DFT (r2SCAN) run on amorphous indium zinc oxide with an atomic In:Zn ratio of 1:1, In atom (bonded to 5 O; to 6 O without the defect; 2.60 Å from the defect) at an O vacancy (charge +2; the missing O was bonded to 4 In; nearest metals In at 2.6 Å, In at 2.7 Å, In at 2.7 Å, In at 2.8 Å and Zn at 3.4 Å) (remark: not checked against measurements; a learned potential made the glass; includes a lasting rearrangement of the glass; without the cell's charged background, about 0.2 eV higher per unit of positive charge; with the core hole its sign may differ) finished: initial-state In 1s core-level shift (CLS) from the mean In binding energy in the defect-free film = 0.40 eV, defect-induced initial-state shift in the In 1s binding energy of the same atom = 0.31 eV
DFT (r2SCAN) run on amorphous In-Ga-Zn oxide (In:Ga:Zn = 2:1:1), In atom (bonded to 5 O; to 6 O without the defect; 2.66 Å from the defect) at an O vacancy holding two H (charge +2; as one H on metal and a hydroxyl; the missing O was bonded to 1 In, 2 Ga and 1 Zn; nearest metals Ga at 1.7 Å, Zn at 2.0 Å, In at 2.2 Å, Ga at 2.9 Å and In at 3.8 Å) (remark: not checked against measurements; a learned potential made the glass; without the cell's charged background, about 0.2 eV higher per unit of positive charge; with the core hole its sign may differ) finished: initial-state In 1s core-level shift (CLS) from the mean In binding energy in the defect-free film = 0.33 eV, defect-induced initial-state shift in the In 1s binding energy of the same atom = 0.10 eV
DFT (r2SCAN) run on a-In₂O₃, In atom (bonded to 6 O; 3.58 Å from the defect) at interstitial H (charge -1; as a hydroxyl; nearest metals In at 2.5 Å, In at 2.6 Å, In at 2.8 Å, In at 2.9 Å and In at 3.3 Å) (remark: not checked against measurements; a learned potential made the glass; it may ionize in a larger cell; metals trap two of the electrons, and in HSE06 such forms are almost never as stable as charge +1; without the cell's charged background, about 0.2 eV higher per unit of positive charge; with the core hole its sign may differ) finished: initial-state In 1s core-level shift (CLS) from the mean In binding energy in the defect-free film = -0.35 eV, defect-induced initial-state shift in the In 1s binding energy of the same atom = -0.02 eV
DFT (r2SCAN) run on non-crystalline In–Ga–Zn oxide with [In]:[Ga]:[Zn] = 2:3:1, In atom (bonded to 6 O; 2.70 Å from the defect) at interstitial H (charge +1; as a hydroxyl; nearest metals Ga at 2.4 Å, Ga at 2.6 Å, In at 2.7 Å, Ga at 2.8 Å and Ga at 3.0 Å) (remark: not checked against measurements; a learned potential made the glass; without the cell's charged background, about 0.2 eV higher per unit of positive charge; with the core hole its sign may differ) finished: initial-state In 1s core-level shift (CLS) from the mean In binding energy in the defect-free film = -0.09 eV, defect-induced initial-state shift in the In 1s binding energy of the same atom = -0.08 eV
DFT (r2SCAN) run on amorphous In-Ga oxide (In:Ga = 3:1), In atom (bonded to 5 O; 3.77 Å from the defect) at an O vacancy with one H 2.3 Å away (charge -1; as H on metal; the missing O was bonded to 3 In; the metals nearest to the vacant site are In at 1.3 Å, In at 2.0 Å, In at 2.5 Å, In at 3.7 Å and In at 3.8 Å) (remark: not checked against measurements; a learned potential made the glass; the structure isn't a minimum in HSE06; it may ionize in a larger cell; metals trap two of the electrons, and in HSE06 such forms are almost never as stable as charge +1; without the cell's charged background, about 0.2 eV higher per unit of positive charge; with the core hole its sign may differ) finished: initial-state In 1s core-level shift (CLS) from the mean In binding energy in the defect-free film = 0.06 eV, defect-induced initial-state shift in the In 1s binding energy of the same atom = 0.02 eV
DFT (r2SCAN) run on non-crystalline In–Ga–Zn oxide with [In]:[Ga]:[Zn] = 3:2:1, In atom (with a share of the trapped electrons; neighbours O at 2.11, 2.11, 2.21, 2.45 and 2.50 Å; nearest metal Ga at 3.05 Å; 3.49 Å from the defect) at interstitial H (charge -1; as a hydroxyl; nearest metals Ga at 2.5 Å, In at 2.7 Å, In at 2.9 Å, In at 2.9 Å and In at 3.0 Å) (remark: not checked against measurements; a learned potential made the glass; it may ionize in a larger cell; metals trap two of the electrons, and in HSE06 such forms are almost never as stable as charge +1; includes a lasting rearrangement of the glass; without the cell's charged background, about 0.2 eV higher per unit of positive charge; with the core hole its sign may differ) finished: initial-state In 1s core-level shift (CLS) from the mean In binding energy in the defect-free film = 0.16 eV, defect-induced initial-state shift in the In 1s binding energy of the same atom = 0.49 eV
DFT (r2SCAN) run on amorphous In-Ga-Zn oxide (In:Ga:Zn = 1:3:6), In atom (bonded to 5 O and 1 H; to 6 O without the defect; 2.30 Å from the defect) at an O vacancy holding one H (charge +1; as H on metal; the missing O was bonded to 3 In and 1 Zn; nearest metals In at 2.2 Å, In at 2.5 Å, Zn at 2.5 Å, In at 2.5 Å and In at 3.0 Å) (remark: not checked against measurements; a learned potential made the glass; without the cell's charged background, about 0.2 eV higher per unit of positive charge; with the core hole its sign may differ) finished: initial-state In 1s core-level shift (CLS) from the mean In binding energy in the defect-free film = 0.21 eV, defect-induced initial-state shift in the In 1s binding energy of the same atom = 0.19 eV
DFT (r2SCAN) run on amorphous indium zinc oxide with an atomic In:Zn ratio of 5:1, In atom (bonded to 5 O; 2.44 Å from the defect) at interstitial H (charge +1; as a hydroxyl; nearest metals In at 2.4 Å, In at 2.6 Å, Zn at 2.8 Å, In at 2.8 Å and In at 2.8 Å) (remark: not checked against measurements; a learned potential made the glass; without the cell's charged background, about 0.2 eV higher per unit of positive charge; with the core hole its sign may differ) finished: initial-state In 1s core-level shift (CLS) from the mean In binding energy in the defect-free film = -0.08 eV, defect-induced initial-state shift in the In 1s binding energy of the same atom = 0.35 eV
DFT (r2SCAN) run on amorphous indium gallium oxide with an atomic In:Ga ratio of 2:1, In atom (bonded to 5 O; 3.98 Å from the defect) at an O vacancy (charge 0; the missing O was bonded to 2 In and 1 Ga; nearest metals Ga at 1.5 Å, In at 1.9 Å, In at 2.4 Å, In at 3.2 Å and Ga at 3.3 Å) (remark: not checked against measurements; a learned potential made the glass; with the core hole its sign may differ) finished: initial-state In 1s core-level shift (CLS) from the mean In binding energy in the defect-free film = -0.07 eV, defect-induced initial-state shift in the In 1s binding energy of the same atom = -0.01 eV
DFT (r2SCAN) run on amorphous In-Ga-Zn oxide (In:Ga:Zn = 1:1:4), In atom (bonded to 4 O; to 5 O without the defect; 3.25 Å from the defect) at an O vacancy holding one H (charge -1; as H on metal; the missing O was bonded to 1 Ga and 2 Zn; nearest metals Zn at 1.4 Å, Ga at 1.8 Å, Zn at 2.0 Å, Zn at 3.4 Å and In at 3.6 Å) (remark: not checked against measurements; a learned potential made the glass; it may ionize in a larger cell; metals trap two of the electrons, and in HSE06 such forms are almost never as stable as charge +1; without the cell's charged background, about 0.2 eV higher per unit of positive charge; with the core hole its sign may differ) finished: initial-state In 1s core-level shift (CLS) from the mean In binding energy in the defect-free film = -0.39 eV, defect-induced initial-state shift in the In 1s binding energy of the same atom = -0.03 eV
DFT (r2SCAN) run on non-crystalline In–Ga–Zn oxide with [In]:[Ga]:[Zn] = 10:1:1, In atom (bonded to 6 O; 3.19 Å from the defect) at interstitial H (charge +1; as a hydroxyl; nearest metals In at 2.7 Å, In at 2.7 Å, In at 2.7 Å, In at 3.2 Å and In at 3.2 Å) (remark: not checked against measurements; a learned potential made the glass; the structure isn't a minimum in HSE06; without the cell's charged background, about 0.2 eV higher per unit of positive charge; with the core hole its sign may differ) finished: initial-state In 1s core-level shift (CLS) from the mean In binding energy in the defect-free film = -0.88 eV, defect-induced initial-state shift in the In 1s binding energy of the same atom = 0.07 eV
DFT (r2SCAN) run on amorphous In-Ga-Zn oxide (In:Ga:Zn = 5:1:3), In atom (with a share of the trapped electrons; neighbours O at 2.15, 2.16, 2.35 and 2.35 Å; nearest metal Zn at 2.96 Å; 1.63 Å from the defect) at an O vacancy with one H 3.8 Å away (charge -1; as H on metal; the missing O was bonded to 1 Ga and 2 Zn; the metals nearest to the vacant site are In at 1.6 Å, In at 1.8 Å, Zn at 1.9 Å, Zn at 3.5 Å and In at 3.6 Å) (remark: not checked against measurements; a learned potential made the glass; it may ionize in a larger cell; metals trap two of the electrons, and in HSE06 such forms are almost never as stable as charge +1; without the cell's charged background, about 0.2 eV higher per unit of positive charge; with the core hole its sign may differ) finished: initial-state In 1s core-level shift (CLS) from the mean In binding energy in the defect-free film = 0.28 eV, defect-induced initial-state shift in the In 1s binding energy of the same atom = 0.35 eV
DFT (r2SCAN) run on amorphous In-Ga-Zn oxide (In:Ga:Zn = 2:1:3), In atom (bonded to 5 O; 3.74 Å from the defect) at interstitial H (charge +1; as a hydroxyl; nearest metals Zn at 2.2 Å, Zn at 2.4 Å, Zn at 2.4 Å, Zn at 2.5 Å and Zn at 3.2 Å) (remark: not checked against measurements; a learned potential made the glass; includes a lasting rearrangement of the glass; without the cell's charged background, about 0.2 eV higher per unit of positive charge; with the core hole its sign may differ) finished: initial-state In 1s core-level shift (CLS) from the mean In binding energy in the defect-free film = -0.13 eV, defect-induced initial-state shift in the In 1s binding energy of the same atom = 0.00 eV
DFT (r2SCAN) run on amorphous In-Ga-Zn oxide (In:Ga:Zn = 4:1:1), In atom (neighbours O at 2.13, 2.14, 2.14 and 2.15 Å; H at 1.85 Å; nearest metal In at 3.28 Å; 1.85 Å from the defect) at interstitial H (charge -1; as H on metal; nearest metals In at 1.8 Å, In at 2.1 Å, Zn at 3.0 Å, In at 3.1 Å and In at 3.4 Å) (remark: not checked against measurements; a learned potential made the glass; usually not the lowest form at this charge; without the cell's charged background, about 0.2 eV higher per unit of positive charge; with the core hole its sign may differ) finished: initial-state In 1s core-level shift (CLS) from the mean In binding energy in the defect-free film = 0.10 eV, defect-induced initial-state shift in the In 1s binding energy of the same atom = -0.24 eV
DFT (r2SCAN) run on amorphous In-Ga-Zn oxide (In:Ga:Zn = 3:1:1), In atom (bonded to 5 O; to 6 O without the defect; 1.99 Å from the defect) at an O vacancy with one H 2.9 Å away (charge -1; as H on metal; the missing O was bonded to 2 In, 1 Ga and 1 Zn; the metals nearest to the vacant site are Ga at 1.4 Å, In at 2.0 Å, In at 2.2 Å, Zn at 2.4 Å and Ga at 3.2 Å) (remark: not checked against measurements; a learned potential made the glass; the structure isn't a minimum in HSE06; it may ionize in a larger cell; metals trap two of the electrons, and in HSE06 such forms are almost never as stable as charge +1; without the cell's charged background, about 0.2 eV higher per unit of positive charge; with the core hole its sign may differ) finished: initial-state In 1s core-level shift (CLS) from the mean In binding energy in the defect-free film = -0.02 eV, defect-induced initial-state shift in the In 1s binding energy of the same atom = 0.41 eV
DFT (r2SCAN) run on amorphous indium gallium oxide with an atomic In:Ga ratio of 1:2, In atom (bonded to 5 O; 3.33 Å from the defect) at an O vacancy (charge +2; the missing O was bonded to 3 Ga; nearest metals Ga at 1.9 Å, Ga at 2.1 Å, Ga at 2.4 Å, Ga at 3.1 Å and In at 3.3 Å) (remark: not checked against measurements; a learned potential made the glass; without the cell's charged background, about 0.2 eV higher per unit of positive charge; with the core hole its sign may differ) finished: initial-state In 1s core-level shift (CLS) from the mean In binding energy in the defect-free film = 0.29 eV, defect-induced initial-state shift in the In 1s binding energy of the same atom = 0.20 eV
DFT (r2SCAN) run on a-InGaZnO₄, In atom (bonded to 4 O and 1 H; to 5 O without the defect; 1.98 Å from the defect) at an O vacancy holding one H (charge -1; as H on metal; the missing O was bonded to 1 In, 1 Ga and 1 Zn; nearest metals Ga at 1.7 Å, Zn at 1.7 Å, In at 2.4 Å, Ga at 2.6 Å and In at 2.9 Å) (remark: not checked against measurements; a learned potential made the glass; it may ionize in a larger cell; metals trap two of the electrons, and in HSE06 such forms are almost never as stable as charge +1; without the cell's charged background, about 0.2 eV higher per unit of positive charge; with the core hole its sign may differ) finished: initial-state In 1s core-level shift (CLS) from the mean In binding energy in the defect-free film = 0.55 eV, defect-induced initial-state shift in the In 1s binding energy of the same atom = -0.18 eV
DFT (r2SCAN) run on amorphous In-Zn oxide (In:Zn = 2:1), In atom (bonded to 5 O; 2.71 Å from the defect) at interstitial H (charge -1; as H on metal; nearest metals Zn at 1.6 Å, Zn at 2.4 Å, In at 2.7 Å, In at 3.3 Å and In at 3.4 Å) (remark: not checked against measurements; a learned potential made the glass; usually not the lowest form at this charge; without the cell's charged background, about 0.2 eV higher per unit of positive charge; with the core hole its sign may differ) finished: initial-state In 1s core-level shift (CLS) from the mean In binding energy in the defect-free film = -0.07 eV, defect-induced initial-state shift in the In 1s binding energy of the same atom = -0.08 eV
DFT (r2SCAN) run on amorphous indium gallium oxide with an atomic In:Ga ratio of 1:1, In atom (neighbours O at 2.08, 2.13, 2.18, 2.26 and 2.30 Å; H at 1.84 Å; nearest metal Ga at 3.09 Å; 1.84 Å from the defect) at an O vacancy holding one H (charge -1; as H on metal; the missing O was bonded to 1 In and 2 Ga; nearest metals Ga at 1.6 Å, Ga at 1.6 Å, In at 2.3 Å, In at 3.4 Å and Ga at 3.6 Å) (remark: not checked against measurements; a learned potential made the glass; metals trap two of the electrons, and in HSE06 such forms are almost never as stable as charge +1; without the cell's charged background, about 0.2 eV higher per unit of positive charge; with the core hole its sign may differ) finished: initial-state In 1s core-level shift (CLS) from the mean In binding energy in the defect-free film = -0.10 eV, defect-induced initial-state shift in the In 1s binding energy of the same atom = 0.21 eV
DFT (r2SCAN) run on non-crystalline In–Ga–Zn oxide with [In]:[Ga]:[Zn] = 3:1:2, In atom (bonded to 6 O; 3.97 Å from the defect) at interstitial H (charge -1; as H on metal; nearest metals In at 1.8 Å, Zn at 2.0 Å, Ga at 2.7 Å, In at 2.8 Å and Zn at 2.9 Å) (remark: not checked against measurements; a learned potential made the glass; usually not the lowest form at this charge; includes a lasting rearrangement of the glass; without the cell's charged background, about 0.2 eV higher per unit of positive charge; with the core hole its sign may differ) finished: initial-state In 1s core-level shift (CLS) from the mean In binding energy in the defect-free film = -0.30 eV, defect-induced initial-state shift in the In 1s binding energy of the same atom = -0.02 eV
DFT (r2SCAN) run on non-crystalline In–Ga–Zn oxide with [In]:[Ga]:[Zn] = 1:2:1, In atom (bonded to 5 O; to 6 O without the defect; 2.11 Å from the defect) at an O vacancy (charge 0; the missing O was bonded to 2 In, 1 Ga and 1 Zn; nearest metals Zn at 1.7 Å, In at 2.1 Å, In at 2.1 Å, Ga at 2.5 Å and In at 3.3 Å) (remark: not checked against measurements; a learned potential made the glass; with the core hole its sign may differ) finished: initial-state In 1s core-level shift (CLS) from the mean In binding energy in the defect-free film = 0.15 eV, defect-induced initial-state shift in the In 1s binding energy of the same atom = 0.46 eV
DFT (r2SCAN) run on amorphous indium zinc oxide with an atomic In:Zn ratio of 1:2, In atom (bonded to 6 O; 3.71 Å from the defect) at an O vacancy with two H 4.1 and 4.2 Å away (charge 0; as two H on metals; the missing O was bonded to 4 In; the metals nearest to the vacant site are In at 2.3 Å, In at 2.6 Å, In at 2.6 Å, In at 2.8 Å and Zn at 3.0 Å) (remark: not checked against measurements; a learned potential made the glass; with the core hole its sign may differ) finished: initial-state In 1s core-level shift (CLS) from the mean In binding energy in the defect-free film = 0.05 eV, defect-induced initial-state shift in the In 1s binding energy of the same atom = -0.08 eV
DFT (r2SCAN) run on non-crystalline In–Ga–Zn oxide with [In]:[Ga]:[Zn] = 2:1:2, In atom (bonded to 4 O; 3.42 Å from the defect) at interstitial H (charge -1; as H on metal; nearest metals Zn at 1.7 Å, Zn at 1.8 Å, In at 3.0 Å, Ga at 3.0 Å and In at 3.2 Å) (remark: not checked against measurements; a learned potential made the glass; usually not the lowest form at this charge; without the cell's charged background, about 0.2 eV higher per unit of positive charge; with the core hole its sign may differ) finished: initial-state In 1s core-level shift (CLS) from the mean In binding energy in the defect-free film = 0.09 eV, defect-induced initial-state shift in the In 1s binding energy of the same atom = 0.00 eV
DFT (r2SCAN) run on non-crystalline In–Ga–Zn oxide with [In]:[Ga]:[Zn] = 1:4:1, In atom (with a share of the trapped electrons; neighbours O at 2.25, 2.26, 2.28 and 2.28 Å; nearest metal Ga at 2.93 Å; 4.62 Å from the defect) at interstitial H (charge -1; as a hydroxyl; nearest metals Ga at 2.4 Å, In at 2.7 Å, Ga at 3.0 Å, Ga at 3.3 Å and Ga at 3.4 Å) (remark: not checked against measurements; a learned potential made the glass; metals trap two of the electrons, and in HSE06 such forms are almost never as stable as charge +1; includes a lasting rearrangement of the glass; without the cell's charged background, about 0.2 eV higher per unit of positive charge; with the core hole its sign may differ) finished: initial-state In 1s core-level shift (CLS) from the mean In binding energy in the defect-free film = 0.41 eV, defect-induced initial-state shift in the In 1s binding energy of the same atom = 0.23 eV